Calculated properties

CaBi2NbO6 (R3) / SevenNet-l3i5 (machine-learned potential) / Voigt–Reuss–Hill shear modulus 22.11 GPa / Young's modulus (Voigt–Reuss–Hill average) 58.83 GPa / C11 128.4 GPa / C12 88.26 GPa / C13 38.10 GPa / C33 46.22 GPa
WPt4Ag3 (I4/mmm) / EAM (force field) / Voigt–Reuss–Hill shear modulus 42.09 GPa / Young's modulus (Voigt–Reuss–Hill average) 116.6 GPa / C11 212.3 GPa / C12 157.3 GPa / C13 150.8 GPa / C33 184.5 GPa
OsAlO4 (P21/c) / MACE-MPA-0 (machine-learned potential) / Voigt–Reuss–Hill shear modulus 97.26 GPa / Young's modulus (Voigt–Reuss–Hill average) 251.4 GPa / ν (Hill average) 0.292 / longitudinal wave velocity of the polycrystalline aggregate 6.514 km s⁻¹ / polycrystalline transverse sound velocity 3.528 km s⁻¹ / θD from the mean sound velocity 544.8 K
In4Hf2SiO12 (P1) / PET-MAD-S 1.6 (machine-learned potential) / Voigt–Reuss–Hill shear modulus 73.96 GPa / Young's modulus (Voigt–Reuss–Hill average) 196.3 GPa / ν (Hill average) 0.327 / longitudinal wave velocity of the polycrystalline aggregate 6.099 km s⁻¹ / polycrystalline transverse sound velocity 3.090 km s⁻¹ / θD from the mean sound velocity 454.3 K
Co2PtNi (Pmma) / MACE-MPA-0 (machine-learned potential) / Voigt–Reuss–Hill shear modulus 107.6 GPa / Young's modulus (Voigt–Reuss–Hill average) 278.4 GPa / ν (Hill average) 0.294 / longitudinal wave velocity of the polycrystalline aggregate 5.414 km s⁻¹ / polycrystalline transverse sound velocity 2.926 km s⁻¹ / θD from the mean sound velocity 421.5 K
Ti4CoCu8Al3 (P4/mmm) / EAM (force field) (remark: doubtful: it relaxed to a cell whose proportions differ from the given one's by over 8%) / Voigt–Reuss–Hill shear modulus 29.37 GPa / Young's modulus (Voigt–Reuss–Hill average) 79.13 GPa / C11 128.8 GPa / C12 62.56 GPa / C13 82.53 GPa / C33 83.80 GPa
ordered Sc2SiTe0.25Se0.75 (R-3m) / GGA-PBEsol / Voigt–Reuss–Hill shear modulus 42.10 GPa / Young's modulus (Voigt–Reuss–Hill average) 107.5 GPa / C11 126.0 GPa / C12 49.46 GPa / C13 60.26 GPa / C33 129.2 GPa
C4H5AsO4S (P-1) / rVV10 / Voigt–Reuss–Hill shear modulus 4.79 GPa / Young's modulus (Voigt–Reuss–Hill average) 12.75 GPa / ν (Hill average) 0.332 / reciprocal of the direction-averaged inverse hole effective mass 1.922 m₀
NiAuAg4 (P4/mmm) / PET-OMat-S (machine-learned potential) / Voigt–Reuss–Hill shear modulus 7.92 GPa / Young's modulus (Voigt–Reuss–Hill average) 22.99 GPa / C11 80.82 GPa / C12 80.30 GPa / C13 74.63 GPa / C33 94.92 GPa
InAs (P63/mmc) / MACE-MPA-0 (machine-learned potential) / Voigt–Reuss–Hill shear modulus 16.45 GPa / Young's modulus (Voigt–Reuss–Hill average) 45.12 GPa / C11 76.83 GPa / C12 52.45 GPa / C13 41.27 GPa / C33 101.9 GPa; vs lab value: InAs (F-43m): shear modulus 28 GPa, Young's modulus 74 GPa
ordered MgSn0.5Si0.5As2 (I-42m) / PET-MAD-S 1.6 (machine-learned potential) / Voigt–Reuss–Hill shear modulus 26.83 GPa / Young's modulus (Voigt–Reuss–Hill average) 69.34 GPa / C11 74.75 GPa / C12 46.71 GPa / C13 42.04 GPa / C33 89.81 GPa
BaSrAgBi (F-43m) / PET-OMAD-S (machine-learned potential) / Voigt–Reuss–Hill shear modulus 17.39 GPa / Young's modulus (Voigt–Reuss–Hill average) 44.07 GPa / C11 58.87 GPa / C12 17.83 GPa / C44 15.57 GPa / ν (Hill average) 0.267
MoInO2 (R-3m) / PET-MAD-S 1.6 (machine-learned potential) / Voigt–Reuss–Hill shear modulus 61.49 GPa / Young's modulus (Voigt–Reuss–Hill average) 161.8 GPa / C11 258.5 GPa / C12 159.3 GPa / C13 43.36 GPa / C33 308.9 GPa
BaSrZnLaTe4 (P2/m) / PET-OMat-S (machine-learned potential) / Voigt–Reuss–Hill shear modulus 13.78 GPa / Young's modulus (Voigt–Reuss–Hill average) 35.80 GPa / ν (Hill average) 0.299 / longitudinal wave velocity of the polycrystalline aggregate 2.981 km s⁻¹ / polycrystalline transverse sound velocity 1.595 km s⁻¹ / θD from the mean sound velocity 160.6 K
Cd4HgZnTe6 (P3m1) / PET-OMAD-S (machine-learned potential) / Voigt–Reuss–Hill shear modulus 14.02 GPa / Young's modulus (Voigt–Reuss–Hill average) 37.76 GPa / C11 59.68 GPa / C12 34.71 GPa / C13 26.37 GPa / C33 75.18 GPa
CdPt2Al (P4/mmm), same cell size and shape as MgPt2Al / SevenNet-l3i5 (machine-learned potential) / Voigt–Reuss–Hill shear modulus 33.85 GPa / Young's modulus (Voigt–Reuss–Hill average) 96.34 GPa / C11 238.0 GPa / C12 186.2 GPa / C13 195.0 GPa / C33 255.3 GPa
Ca2CoNi3P4 (P-4m2) / PET-OMat-S (machine-learned potential) / Voigt–Reuss–Hill shear modulus 57.42 GPa / Young's modulus (Voigt–Reuss–Hill average) 148.4 GPa / C11 185.3 GPa / C12 78.58 GPa / C13 85.89 GPa / C33 201.3 GPa
VCu2 (Immm) / PET-OMat-S (machine-learned potential) / Voigt–Reuss–Hill shear modulus 55.83 GPa / Young's modulus (Voigt–Reuss–Hill average) 150.1 GPa / ν (Hill average) 0.344 / longitudinal wave velocity of the polycrystalline aggregate 5.401 km s⁻¹ / polycrystalline transverse sound velocity 2.633 km s⁻¹ / θD from the mean sound velocity 382.2 K
Pt5Pd7 (Cm) / EAM (force field) / Voigt–Reuss–Hill shear modulus 62.52 GPa / Young's modulus (Voigt–Reuss–Hill average) 173.3 GPa / ν (Hill average) 0.386 / longitudinal wave velocity of the polycrystalline aggregate 4.565 km s⁻¹ / polycrystalline transverse sound velocity 1.966 km s⁻¹ / θD from the mean sound velocity 269.9 K
TaIrGe (P-42m) / PET-MAD-S 1.6 (machine-learned potential) / Voigt–Reuss–Hill shear modulus 67.78 GPa / Young's modulus (Voigt–Reuss–Hill average) 180.0 GPa / largest normal-mode wavenumber at the simulation cell's Brillouin-zone center 223.1 cm⁻¹ / ΔE vs. F-43m order 261.2 meV per atom / ν (Hill average) 0.328 / longitudinal wave velocity of the polycrystalline aggregate 4.443 km s⁻¹
AuCu3Sn4 (P-3m1) / PET-MAD-S 1.6 (machine-learned potential) / Voigt–Reuss–Hill shear modulus 28.59 GPa / Young's modulus (Voigt–Reuss–Hill average) 76.96 GPa / C11 112.8 GPa / C12 77.17 GPa / C13 53.99 GPa / C33 155.6 GPa
ordered Mg0.5Zn0.5Se (I-42d) / SevenNet-0 (machine-learned potential) / Voigt–Reuss–Hill shear modulus 19.33 GPa / Young's modulus (Voigt–Reuss–Hill average) 51.48 GPa / C11 67.37 GPa / C12 43.99 GPa / C13 43.23 GPa / C33 63.86 GPa
ordered Hf0.75Ti0.25O2 (Pm-3m) / r2SCAN+D3(BJ) / Voigt–Reuss–Hill shear modulus 106.3 GPa / Young's modulus (Voigt–Reuss–Hill average) 282.9 GPa / ν (Hill average) 0.331
AgIn2AsS2 (I-4m2) / PET-MAD-S 1.6+D3(BJ) (machine-learned potential) / Voigt–Reuss–Hill shear modulus 14.11 GPa / Young's modulus (Voigt–Reuss–Hill average) 39.09 GPa / C11 89.09 GPa / C12 33.91 GPa / C13 49.66 GPa / C33 66.71 GPa